Computed values

crystal; symmetry; functional; GH [GPa]; isotropic Young's modulus in the Voigt–Reuss–Hill (VRH) scheme [GPa]; c11 [GPa]; c12 [GPa]; c13 [GPa]; c33 [GPa]
TaNS; P4/nmm; DFT-PBEsol; 76.01; 204.8; 312.3; 204.1; 145.0; 397.6